Calculated properties

optB86b-vdW run on SnSSe [C2/m], sheet, 2 layers finished: ionization energy = 6.28 eV
HSE03 run on orthorhombic InRhO3 [Pnma, no. 62], (001) surface, 5.3 Å film finished: ionization energy = 6.12 eV
r2SCAN meta-GGA run on trigonal LaZrSbO6 [P312, no. 149], (11-20) surface, 5.4 Å film finished: ionization energy = 6.77 eV
WC run on orthorhombic TlI3 [Pnma, no. 62], (001) surface, 14.4 Å film finished: ionization energy = 5.91 eV
r2SCAN+D3(BJ) run on monoclinic VSn2PtS8 [Cm, no. 8], 2D form, 2 layers finished: ionization energy = 6.28 eV
r2SCAN meta-GGA run on W2S3Te, V substituting for W (next to 5 S and 1 Te) in a sheet, 1 in 12 (remark: doubtful) finished: ionization energy = 5.84 eV
r2SCAN meta-GGA run on cubic Fr2PdH6 [Fm-3m, no. 225], (110) surface, 9.6 Å film finished: ionization energy = 5.17 eV
r2SCAN meta-GGA run on monoclinic Ag4SiSe4 [Cm, no. 8], (010) surface, 17.6 Å film finished: ionization energy = 5.61 eV